DFT results

At the r2SCAN meta-GGA level, Si at the (11-23)[1-100] symmetric tilt grain boundary in hcp Ru (substituting for Ru, 1.21 solute atoms per nm²) shows a shortest Si-Ru distance of 2.45 Å, a Bader charge of the Si solute of 0.52 e and an expansion normal to the boundary, relative to the clean one of -0.02 Å.